Simulation summary

formula & case & theory & computed energy band gap [eV] \\
\hline
hexagonal ReB₂ & +0.5% uniaxial deformation along [0001] & GGA-PBEsol & 0.00 \\